Calculated properties

According to DFT (r2SCAN), ZnNbF6 (P312) has a formation energy from the elements of -2.92 eV per atom. According to DFT-LDA, Hf₆C₃O₂ (C2/m) has a mean density of states in a window of roughly ±0.4 eV centred on EF of 0.287 states/eV per atom. At the HSE12s level, Ti₃V₂N₄ (C2/m) shows a theoretical band gap of 0.00 eV. According to TASK, a (110)-oriented surface of Pt₃Ag₂ (I4/mmm) (5.9 Å slab) has a workfunction of 4.66 eV. According to DFT (r2SCAN), a (11-20)-oriented surface of ordered CdS₀.₅Te₀.₅ (R3m) (4.4 Å slab) has an average nearest-neighbour interatomic distance of 2.549 angstrom, a slab thickness between the outermost nuclei of 3.084 angstrom and a shortest interatomic distance d_min of 2.471 angstrom. According to hybrid DFT (HSE06), a (010)-oriented surface of Tl₂PdClBr₃ (Amm2) (10.1 Å slab) has a theoretical Eg (direct) of 2.379 eV. At the DFT-LDA level, the (0001) surface of Co2Se3 (R-3c) (5.2 Å film) shows a net spin moment of 0.11 Bohr magnetons per atom. According to DFT (PBEsol), the neutral Mn_Pd defect (site 3 of 4) in Nb₂MnPd₉ (P4/mmm) (relative to the pure elements, supercell of 24 atoms) has a formation energy E_f of 0.79 eV.